DFT results

Calculations on the reaction CH3C(C)CH* → CH2C(C)CH* + H* on Al/Cu-terminated θ-CuAl2(101) with optB88-vdW//rev-vdW-DF2 (remark: the same calculation in rev-vdW-DF2 missed its lab check) yield a reaction barrier measured from the adsorbed reactant of 1.48 eV. Calculations on the reaction Mo(PhEt)2* → Mo(PhEt)* + PhEt* on Mo(110) precovered with 9.1 NH per nm² (1.75 nm² cell, PhEt: ethylbenzene) with r²SCAN+rVV10//rev-vdW-DF2 (remark: the same calculation in rev-vdW-DF2 missed its lab check on clean surfaces' barriers; the program warned about an electronic state; the layer has a lower arrangement that the search missed; the path may rise further; only an estimate, as no saddle converged) yield a reaction barrier measured from the adsorbed reactant of 1.56 eV.